DFT results

Calculations on the (100) facet of BaIrCu (C2/m, No. 12) (film thickness 5.3 Å) with PBEsol yield a work function of 2.43 eV.

With PBEsol, we obtain for a vanadium substitutional on tungsten (next to 5 S and 1 Te) in a sheet of W2S3Te (site fraction 1/12) (remark: doubtful) a work function of 5.76 eV.

Calculations on the (100) facet of RuFeSi (Cmcm, No. 63) (film thickness 5.7 Å) with PBEsol yield a work function of 4.94 eV.

Calculations on the (010) surface of CoFe2Se4 (C2/m) (3.5 Å film) with PBEsol (remark: doubtful) yield a work function of 4.83 eV.